First-principles data

crystal & space group & case & theory & result \\
\hline
AlGaBeTe4 & No. 82 & neutral Te vacancy defect (Vac_{Te}), calculated in a cell of 35 atoms & r2SCAN & mean outward NN displacement Δr around the defect -0.147 Å; maximum change in position of a host atom 0.756 Å \\
NiPt3Co2(0001) slab & No. 164 & 19.3 Å thick layer & PBEsol & density of electronic states g(E) within roughly 0.2 eV on either side of the Fermi level 1.147 states/eV per atom; electron spin polarization in an energy window around E_F -58.74 %; largest local magnetic moment (spin contribution) 1.980 Bohr magnetons \\
Cs3Rb2AuBi2 & R-3m & - & AM05 & calculated band-gap energy 0.38 eV \\
yttrium(III) selenide(0001) slab & No. 167 & 9.6 Å thick layer & PBEsol & calculated band-gap energy 2.00 eV \\